formula & functional & remark & static (relaxed-ion) inverse interfacial capacitance [m²/F] & excess equivalent oxide thickness Δt$_{eq}$ with ions relaxed in the field [Å] \\
\hline
cubic CaF$_2$ (111) on monolayer WSe$_2$ & r2SCAN+rVV10 & an idealized interface; this method failed its lab check & 8.4 & 2.9 \\
tetragonal MgF$_2$ (100) on cubic HfN (100) & r2SCAN+rVV10 & an idealized interface; this method failed its lab check & 0.6 & 0.2 \\